Formula  Case  Method  Remark  Overall reaction energy, normalized per atom removed [eV]
fluorinated monoclinic ZrO$_2$(-111) surface at a F coverage of 18.0 nm⁻²  reaction Zr* + 4 F* + 3 CH3OH(g) → Zr vacancy + ZrF(OCH3)3(g) + 3 HF(g) at a top Zr atom (originally bonded to 6 F; already out on the surface, 6.4 Å from its lattice site), 1.33 nm² supercell with the surface rebuilt  HSE06-D3(BJ)//r2SCAN+rVV10  r2SCAN+rVV10 missed its lab check on which materials etch; the surface has many rebuilt forms, and lower ones may exist; the surface is metastable, as it has a lower form  3.66
α-AlF$_3$(01-12) with one extra AlF$_3$ formula unit  reaction Al* + 3 F* + 3 NH3(g) → Al(NH2)3(g) + 3 HF(g) at the added Al atom (originally bonded to 5 F), 1.92 nm^2 surface supercell  rev-vdW-DF2//r2SCAN+rVV10  r2SCAN+rVV10 missed its lab check on which materials etch  5.80
β-ZrF$_4$(100) + 1 ZrF$_4$ unit  reaction Zr* + 4 F* + SiI4(g) → ZrF3I(g) + SiFI3(g) at the added Zr atom (originally bonded to 6 F), 1.54 nm^2 surface supercell  r2SCAN+rVV10  this method missed its lab check on which materials etch  1.77
HfF$_4$(100) with a single HfF$_4$ unit added  reaction Hf* + 4 F* + 4 H2(g) → HfH4(g) + 4 HF(g) at the added Hf atom (originally bonded to 6 F), 1.52 nm^2 surface supercell  rev-vdW-DF2//r2SCAN+rVV10  r2SCAN+rVV10 missed its lab check on which materials etch  10.80